First-principles data

Task: estimate the mBEEF result for Pt₃CuGe₆ (R3̄m).
Answer: density of electronic states g(E) within roughly 0.2 eV on either side of the Fermi level 0.327 states/eV per atom

Task: estimate the LDA result for MgZnIn₂ (R3̄m) (using the AgZnIn₂ cell parameters) (remark: doubtful: the k-mesh, or the interpolation on it, may be too coarse).
Answer: density of electronic states g(E) within roughly 0.2 eV on either side of the Fermi level 0.317 states/eV per atom

Task: estimate the HSE06+D3(BJ) result for NbSiSe (P4/nmm) (-0.8% equibiaxial strain in (001)).
Answer: density of electronic states g(E) within roughly 0.2 eV on either side of the Fermi level 0.293 states/eV per atom

Task: estimate the PBEsol result for MgNiGa₅ (P4/mmm).
Answer: density of electronic states g(E) within roughly 0.2 eV on either side of the Fermi level 0.383 states/eV per atom, Hill shear modulus 13.52 GPa, Young's modulus (Voigt–Reuss–Hill average) 38.28 GPa, C11 124.8 GPa, C12 54.75 GPa and C13 56.85 GPa

Task: estimate the PBEsol+SOC result for MnTe (F4̄3m) (+1.5% equibiaxial strain in (111)).
Answer: density of electronic states g(E) within roughly 0.2 eV on either side of the Fermi level 0.598 states/eV per atom, maximum atom-resolved spin moment 4.276 μB and largest orbital moment magnitude on any atom 0.029 μB
Measurements on unstrained MnTe (NiAs type, P63/mmc) find an ordered moment of 5 μB (for Mn).

Q: What does rVV10 give for Ta2Pt (I4/mcm)?
A: The density of electronic states g(E) within roughly 0.2 eV on either side of the Fermi level is 0.765 states/eV per atom.

Q: What does HSE06 give for NdCuSn₃ (I4mm) (remark: not the ground state; doubtful)?
A: The density of electronic states g(E) within roughly 0.2 eV on either side of the Fermi level is 0.392 states/eV per atom and the spin polarization near E_F is 18.71 %.

Q: What does TASK give for Lu4PdPtN4 (Cmmm)?
A: The density of electronic states g(E) within roughly 0.2 eV on either side of the Fermi level is 0.049 states/eV per atom.